Si₂H₆* dissociation to SiH₃SiH₂* + H* on Si/Ru(0001) with 11.8 Si atoms/nm², 1.02 nm² of surface per periodic cell / harmonic transition-state theory on RPBE//rev-vdW-DF2 (remark: the layer has a lower arrangement that the search missed; the reactant is unbound in this method, so this means little) / lg(k_fwd/s⁻¹) at 200 °C: 9.5 / lg(k_fwd/s⁻¹) at 300 °C: 9.9 / lg(k_fwd/s⁻¹) at 400 °C: 10.2